Within DFT (PBEsol), TiIn2F6 (space group C2/m, no. 12) is found to have an average volume per atom of 17.0 Å³/atom.